Calculated properties

When the β-MoZnO4(110) surface (7.2 Å slab) is calculated with hybrid DFT (HSE06), the computed smallest direct gap is 4.325 eV. In the lab, bulk MoZnO4 (wolframite, P2/c) shows a band gap of 3.22 eV.

When rhombohedral Pb4MgS2Se3 [R3m] is calculated with r2SCAN+rVV10, the computed smallest direct gap is 0.774 eV.

When the (010) surface of monoclinic thorium zirconium titanium oxide (ThZrTiO6) [Cm] (3.9 Å slab) is calculated with hybrid DFT (HSE06), the computed smallest direct gap is 5.445 eV.

We ran HSEsol on the (010) surface of monoclinic cadmium mercury zinc sulfide (Cd2HgZn2S5) [Cm] (6.0 Å slab) and found that its computed smallest direct gap is 2.633 eV.